* Y2Cu7Al (#115): DFT-r2SCAN resistivity times mean free path along worst axis 19.7 ×10⁻¹⁶ Ω m²
* LaCuPuS4 (#2): DFT-r2SCAN mean electron effective mass 11.00 m_e
* Ba3HfS5 (#140): r²SCAN+rVV10 field gradient Vzz (Hf) -8.56 ×10²¹ V/m², field gradient's asymmetry (Hf) 0.00, quadrupole coupling size (Hf) 698 MHz, highest NQR line (Hf) 150 MHz
* Li2BeI4 (#121): r²SCAN+rVV10 shifted to the HSE06 gap refractive index at long wavelengths 1.89, electronic permittivity 3.56, refractive index at 589 nm 1.93, birefringence at long wavelengths 0.002, birefringence at 589 nm 0.002, Abbe number 28
* K2MnIn2O6 (C2/m): r²SCAN+U nearest neighbours (Mn–O) 1.94 Å, nearest neighbours (In–O) 2.18 Å, nearest neighbours (K–O) 2.68 Å
* Ba4Pd3O9 (#1): r²SCAN shifted to the HSE06 gap refractive index at 589 nm (at 8° from b) 2.31, refractive index at 589 nm (nearly perpendicular to the ab plane) 2.32, refractive index at 589 nm (along a) 2.56
* LiSc2TaN4 (#42): DFT-r2SCAN electrons per atom (filled shells, Sc 3d) 1.4, band centre from the valence band top (filled shells, Sc 3d) -2.99 eV, electrons per atom (filled shells, Ta 5d) 2.7, band centre from the valence band top (filled shells, Ta 5d) -3.76 eV, electrons per atom (filled shells, N 2p) 4.3, band centre from the valence band top (filled shells, N 2p) -2.81 eV
* Mg5NiRh4 (#123): DFT-r2SCAN nearest neighbours (Mg–Rh) 2.64 Å, nearest neighbours (Mg–Ni) 2.65 Å
* ScMgCo (#63): DFT-r2SCAN log moment slope with log volume 0.88, hydrostatic bulk modulus 59.6 GPa
* BaYCoMnO5 (#99): r²SCAN+U field gradient Vzz (Ba) 11.1 ×10²¹ V/m², field gradient's asymmetry (Ba) 0.11, quadrupole coupling size (Ba) 63.6 MHz, highest NQR line (Ba) 31.9 MHz, field gradient Vzz (Y) -0.58 ×10²¹ V/m², field gradient's asymmetry (Y) 0.47
* Sc5TiAs6 (C2/m): DFT-r2SCAN shear modulus 64.3 GPa, Young's modulus 158 GPa, Poisson ratio 0.23, density 5.03 g/cm³, hydrostatic bulk modulus 97.1 GPa, universal anisotropy index 0.43
* Mg8Au2Ge (#71): DFT-r2SCAN mean Bader basin volume (Mg) 7.3 Å³, mean Bader basin volume (Au) 54.2 Å³, mean Bader basin volume (Ge) 47.1 Å³
* ScHf3Rh12 (#123): DFT-r2SCAN (remark: metallic, and in good metals electrons carry most of the heat) bulk over shear modulus 1.99, longitudinal sound speed 5.52 km/s, transverse sound speed 3.03 km/s, mean sound speed 3.38 km/s, Debye temperature 408 K, minimum lattice thermal conductivity 1.1 W/(m K)
* Ca2MgRhO6 (#12): DFT-r2SCAN largest spin moment within a sphere 1.21 μB
* (H3O)2SnCl6·8H2O (#14): r²SCAN+rVV10 energy above hull 0.0 meV/atom, cohesive energy 3.43 eV/atom, density 1.99 g/cm³, formation energy with spin-orbit coupling -1.093 eV/atom
* La4NiTe3 (#65): DFT-HSE06 calculated band gap 0.00 eV